Calculated properties

| compound | symmetry | functional | remark | energy relative to the composition-weighted average of Ba2LaTaO6 and Sr2LaTaO6 in their C2/m forms [meV/atom] |
|---|---|---|---|---|
| BaSrLaTaO6 | #8 | r²SCAN | doubtful: the cell and its end members may not have kept one structure | 5.672 |